{"formula": "clean Ge(001)-2×1 at an in-plane strain of −3.0%", "case": "neutral Bi atom on Ge's site, lateral cell area of 1.20 nm²", "xc": "r2SCAN+rVV10", "mean length of the Bi atom's bonds to the host (in the second atomic layer) [Å]": 2.74, "mean length of the Bi atom's bonds to the host (in the third atomic layer (between the dimer rows)) [Å]": 2.69, "mean length of the Bi atom's bonds to the host (in the fourth atomic layer (between the dimer rows)) [Å]": 2.69, "mean length of the Bi atom's bonds to the host (in the fourth atomic layer (under a dimer row)) [Å]": 2.67, "mean length of the Bi atom's bonds to the host (in the sixth atomic layer) [Å]": 2.67, "mean length of the Bi atom's bonds to the host (in the ninth atomic layer) [Å]": 2.66}
{"formula": "unpassivated clean GaAs(110) surface", "case": "reaction Bi (adatom) + As (top layer) → Bi (top layer) + As (adatom) (incorporation of an adatom), lateral cell area of 1.35 nm²", "xc": "r2SCAN+rVV10", "mean length of the Bi atom's bonds to the host (as an adatom) [Å]": 3.10, "mean length of the Bi atom's bonds to the host (in the top layer) [Å]": 2.73}